Simulation summary

a-InGaZnO₄ cooled at a rate of 270 × 10¹² K/s, O atom (bonded to 1 In, 1 Ga and 1 Zn at 1.81 to 2.12 Å), defect-free, quenched sample 2
functional: r2SCAN meta-GGA
remark: such values missed their lab check; a learned potential made the glass
quadrupole coupling C_Q of ¹⁷O: 5.30 MHz
field-gradient asymmetry η: 0.40